First-principles data

InGaO3 (space group R-3, #148) was studied in r²SCAN + SOC, where its valence-band spin splitting equals 0.00 meV, its VB spin-splitting coefficient α equals 0.00 eV Å, its spin-orbit-induced spin splitting in the conduction band equals 0.00 meV and its spin-splitting parameter α of the conduction band equals 0.00 eV Å.
Within r²SCAN + SOC, C17H15BrO3 (space group P-1) is found to have a valence-band spin splitting of 0.00 meV, a VB spin-splitting coefficient α of 0.00 eV Å, a spin-orbit-induced spin splitting in the conduction band of 0.00 meV and a spin-splitting parameter α of the conduction band of 0.00 eV Å.
Within r²SCAN + SOC, Sr6ScGa(BO3)6 (space group R-3) is found to have a valence-band spin splitting of 0.00 meV, a VB spin-splitting coefficient α of 0.00 eV Å, a spin-orbit-induced spin splitting in the conduction band of 0.00 meV and a spin-splitting parameter α of the conduction band of 0.00 eV Å.
K2Hg3Te2 (space group C2/m) was studied in r²SCAN + SOC, where its valence-band spin splitting equals 0.00 meV, its VB spin-splitting coefficient α equals 0.00 eV Å, its spin-orbit-induced spin splitting in the conduction band equals 0.00 meV and its spin-splitting parameter α of the conduction band equals 0.00 eV Å.
Within r²SCAN + SOC, Sr2BiI (space group R-3m, #166) is found to have a valence-band spin splitting of 0.00 meV, a VB spin-splitting coefficient α of 0.00 eV Å, a spin-orbit-induced spin splitting in the conduction band of 0.00 meV and a spin-splitting parameter α of the conduction band of 0.00 eV Å.
Within r²SCAN + SOC, cubic lead magnesium tungstate is found to have a valence-band spin splitting of 0.00 meV, a VB spin-splitting coefficient α of 0.00 eV Å, a spin-orbit split-off energy of the conduction band of 0.097 eV, a spin-orbit-induced spin splitting in the conduction band of 0.00 meV and a spin-splitting parameter α of the conduction band of 0.00 eV Å.
Within r²SCAN + SOC, 2-manganese tetraphosphide (space group P-1, #2) is found to have a valence-band spin splitting of 0.00 meV, a VB spin-splitting coefficient α of 0.00 eV Å, a spin-orbit-induced spin splitting in the conduction band of 0.00 meV and a spin-splitting parameter α of the conduction band of 0.00 eV Å.
Within r²SCAN + SOC, Sr2ZnMoO6 (space group Fm-3m, #225) is found to have a valence-band spin splitting of 0.00 meV, a VB spin-splitting coefficient α of 0.00 eV Å, a spin-orbit-induced spin splitting in the conduction band of 0.00 meV and a spin-splitting parameter α of the conduction band of 0.00 eV Å.
Hg3(PO4)Cl (space group P213) was studied in r²SCAN + SOC, where its valence-band spin splitting equals 4 meV and its spin-orbit-induced spin splitting in the conduction band equals 5 meV.
C8H7Br2NO (space group P21/c) was studied in r²SCAN + SOC, where its valence-band spin splitting equals 0.00 meV, its VB spin-splitting coefficient α equals 0.00 eV Å, its spin-orbit-induced spin splitting in the conduction band equals 0.00 meV and its spin-splitting parameter α of the conduction band equals 0.00 eV Å.
CaLu2O4 (space group Cmcm, #63) was studied in r²SCAN + SOC, where its valence-band spin splitting equals 0.00 meV, its VB spin-splitting coefficient α equals 0.00 eV Å, its spin-orbit-induced spin splitting in the conduction band equals 0.00 meV and its spin-splitting parameter α of the conduction band equals 0.00 eV Å.
ZrI4 (zirconium tetraiodide) (space group C2/c, #15) was studied in r²SCAN + SOC, where its valence-band spin splitting equals 0.00 meV, its VB spin-splitting coefficient α equals 0.00 eV Å, its spin-orbit-induced spin splitting in the conduction band equals 0.00 meV and its spin-splitting parameter α of the conduction band equals 0.00 eV Å.